{"compound": "ordered PbTe0.25S0.75", "space_group": "Pm-3m", "method": "PET-OMat-S (machine-learned potential)", "volume [Å³/atom]": 29.4}
{"compound": "ZnCd5S6", "space_group": "P3m1", "system": "neutral missing sulfur atom (v(S)) (site 4 of 6), 48-atom host supercell, chemical potentials taken from the elemental phases", "method": "PET-OMat-S+D3(BJ) (machine-learned potential)", "defect formation energy [eV]": 3.27}
{"compound": "InP", "system": "substitutional arsenic on the phosphorus site (As(P)), sublattice concentration 1/16", "expt.": "undoped InP (F-43m): band gap 1.34 eV (298 K)", "method": "PBE+D3(BJ)", "calculated widest gap near the Fermi level [eV]": 0.407, "calculated gap between filled and empty levels [eV]": 0.407}
{"compound": "ordered Al0.75Ga0.25P", "space_group": "P-43m", "system": "neutral aluminum-on-phosphorus antisite defect (Al(P)), 32-atom host supercell, chemical potentials taken from the elemental phases", "method": "MACE-MPA-0 (machine-learned potential)", "defect formation energy [eV]": 2.82}
{"compound": "VMoS4", "space_group": "P-6m2", "method": "PBE+D3(BJ)", "density of states within about 0.4 eV of the Fermi level [states/eV per atom]": 0.295, "spin polarisation near the Fermi level [%]": -19.08, "largest spin moment on one atom [μB]": 0.604}
{"compound": "In4Se3S", "space_group": "C2/m", "method": "revPBE+D3", "calculated band gap [eV]": 0.65}
{"compound": "cubic SrCl2", "system": "substitutional sulfur on the chlorine site (S(Cl)), sublattice concentration 1/16", "method": "PBEsol", "net spin moment of the cell [μB]": 1, "largest spin moment on one atom [μB]": 0.381}
{"compound": "SnSi2S3O3", "space_group": "P1", "method": "MACE-MPA-0 (machine-learned potential)", "transverse speed of sound in a polycrystal [km/s]": 2.468, "elastic Debye temperature [K]": 305.1}
{"compound": "LaCuO3", "space_group": "R-3c", "system": "(11-20) surface, 5.5 Å film", "method": "r2SCAN", "density of states within about 0.2 eV of the Fermi level [states/eV per atom]": 0.455}
{"compound": "ordered In0.5Ga0.5Se", "space_group": "P-3m1", "system": "atomically thin sheet, number of layers: 3", "method": "PBE+D3(BJ)", "remark": "doubtful", "ionization energy [eV]": 5.54}
{"compound": "NdMn6SiGe5", "space_group": "P-6m2", "method": "MACE-MPA-0 (machine-learned potential)", "shear modulus (Hill average) [GPa]": 78.75, "Young's modulus (Hill average) [GPa]": 190.8, "highest zone-centre vibration of the computed cell [cm⁻¹]": 307.0, "energy of mixing from NdMn6Ge6 and NdMn6Si6 in the P6/mmm structure [meV/atom]": -7.277, "Poisson's ratio (Hill average)": 0.211, "longitudinal speed of sound in a polycrystal [km/s]": 5.362}
{"compound": "Ni2CoFe2", "space_group": "I4/mmm", "system": "substitutional aluminum on the nickel site (Al(Ni)), sublattice concentration 1/10", "method": "PBEsol", "lattice constant a [Å]": 2.475, "lattice constant c [Å]": 17.55, "mean distance from the doped site to its 12 nearest neighbours [Å]": 2.508, "change in volume per atom [%]": 0.829}